Calculated properties

| Compound | System | Method | Shortest Ag-Ag distance in the cluster [Å] | min. distance to a surface oxygen atom [Å] | Bader net charge on the supported cluster (positive = electron-deficient) [e] | Σm_Hirshfeld over the cluster atoms (spin only) [μB] | Binding energy of the cluster to the surface, relative to the free cluster in the same frozen geometry (positive if bound) [eV] |
|---|---|---|---|---|---|---|---|
| a 3-atom Ag cluster on hydroxylated monoclinic HfO2(-111), with 2.3 terminal OH and 2.3 bridging OH per nm² | lowest flat-lying form | r²SCAN+rVV10 | 2.58 | 2.23 | 0.13 | 0.6 | 2.39 |